Calculated properties

Within DFT-r2SCAN, orthorhombic CdMg3Se4 in Pmn21, no. 31 is found to have a total magnetic moment per atom of 0.0 μB/atom.

rhombohedral IrO12Sc6 in R-3, no. 148 was studied in DFT-r2SCAN (remark: the magnetic order is undecided), where its total magnetic moment per atom equals 0.2 μB/atom.

Within DFT-HSE06, MnV2O5 in Cmcm is found to have a total magnetic moment per atom of 0.0 μB/atom.

Within DFT-r2SCAN, tetragonal CoSb4SnTi10 in I422, no. 97 is found to have a total magnetic moment per atom of 0.1 μB/atom.

Within DFT-HSE06, orthorhombic Al4BaCaO8 in Imm2, no. 44 is found to have a total magnetic moment per atom of 0.0 μB/atom.

Within DFT (LDA), Sc4Mg3Cu in P4/mmm is found to have a total magnetic moment per atom of 0.0 μB/atom.

orthorhombic As6Ca5Sn2 in Pbam, no. 55 was studied in DFT-r2SCAN, where its total magnetic moment per atom equals 0.0 μB/atom.

Within DFT-HSE06, monoclinic Al3BN4 in Cm, no. 8 is found to have a total magnetic moment per atom of 0.0 μB/atom.

orthorhombic SSb3Sc4 in Cmmm, no. 65 was studied in DFT-PBEsol, where its total magnetic moment per atom equals 0.0 μB/atom.

cubic GaOSc3 in Pm-3m, no. 221 was studied in DFT-r2SCAN, where its total magnetic moment per atom equals 0.0 μB/atom.

monoclinic In4Mg7 in C2/m, no. 12 was studied in DFT-r2SCAN, where its total magnetic moment per atom equals 0.0 μB/atom.

Within r2SCAN+rVV10, tetragonal Ca6CdMg2 in P42/mnm, no. 136 is found to have a total magnetic moment per atom of 0.0 μB/atom.

orthorhombic Cu3O7Sr2Y in Pmmm, no. 47 was studied in r2SCAN+rVV10, where its total magnetic moment per atom equals 0.0 μB/atom.

Within r2SCAN+rVV10, monoclinic Sb4Sr3Zn2 in C2/m, no. 12 is found to have a total magnetic moment per atom of 0.0 μB/atom.

Within DFT-PBEsol, AlB2-type B2Ti in P6/mmm, no. 191 is found to have a total magnetic moment per atom of 0.0 μB/atom.

Within r2SCAN+rVV10, orthorhombic Au6MgSc5 in Immm, no. 71 is found to have a total magnetic moment per atom of 0.0 μB/atom.

Within DFT-PBEsol, Hf6GaSb2 in P-62m is found to have a total magnetic moment per atom of 0.0 μB/atom.

Within r2SCAN+rVV10, monoclinic C5Ti6 in C2/m, no. 12 is found to have a total magnetic moment per atom of 0.0 μB/atom.

Pt7Ge in Fm-3m was studied in DFT-PBEsol, where its total magnetic moment per atom equals 0.0 μB/atom.

Within r2SCAN+rVV10, monoclinic Ge4STe3 in P2/c, no. 13 is found to have a total magnetic moment per atom of 0.0 μB/atom.

orthorhombic LaSn2 in Cmmm, no. 65 was studied in r2SCAN+rVV10, where its total magnetic moment per atom equals 0.0 μB/atom.

Within DFT-r2SCAN, hexagonal CsO2Pr in P63/mmc, no. 194 (remark: 4f moments left out) is found to have a total magnetic moment per atom of 0.0 μB/atom.

defect chalcopyrite CdGa2Se4 was studied in HSEsol, where its total magnetic moment per atom equals 0.0 μB/atom.

cubic TiW3 in Fm-3m, no. 225 was studied in DFT-r2SCAN, where its total magnetic moment per atom equals 0.0 μB/atom.

Within r2SCAN+rVV10, monoclinic Ag2GaInO4 in P2/m, no. 10 is found to have a total magnetic moment per atom of 0.0 μB/atom.

Within DFT-PBEsol, ScTaGe in P4/nmm is found to have a total magnetic moment per atom of 0.0 μB/atom.

tetragonal Cd2HgMgTe4 in I-42m, no. 121 was studied in r2SCAN+rVV10, where its total magnetic moment per atom equals 0.0 μB/atom.

Within DFT-r2SCAN, monoclinic Ba2Ge4Ni5 in C2/m, no. 12 is found to have a total magnetic moment per atom of 0.0 μB/atom.

Ni3Fe2(SeO3)6·2H2O in P-1 was studied in r2SCAN+U+rVV10, where its total magnetic moment per atom equals 0.0 μB/atom.

Within r2SCAN+rVV10, orthorhombic GeRbSe4Sm in P212121, no. 19 (remark: 4f moments left out) is found to have a total magnetic moment per atom of 0.0 μB/atom.

Within DFT-r2SCAN, monoclinic As2RbRe3 in C2/m, no. 12 is found to have a total magnetic moment per atom of 0.0 μB/atom.

rhombohedral Dy2SbSe in R-3m, no. 166 was studied in r2SCAN+rVV10 (remark: 4f moments left out), where its total magnetic moment per atom equals 0.0 μB/atom.